| Compound | Symmetry | Case | Method | Remark | Semilocal ionisation energy [eV] | Semilocal electron affinity [eV] |
|---|---|---|---|---|---|---|
| monoclinic Ti4Hf2InBiO16 (010) surface | P2/c | - | r2SCAN+rVV10 | - | 8.00 | 6.04 |
| orthorhombic Mo2WTe6 (001) surface | Cmcm | against: TiO2 | r2SCAN+rVV10 | - | 4.92 | 4.00 |
| Rb6Mg2O5 | P42/mnm | (111) surface | r2SCAN | a learned potential puts a cut that couldn't be used 0.06 J/m² lower | 2.61 | 0.60 |
| monoclinic InBrCl2 (110) surface | C2/c | - | r2SCAN+rVV10 | - | 8.14 | 4.61 |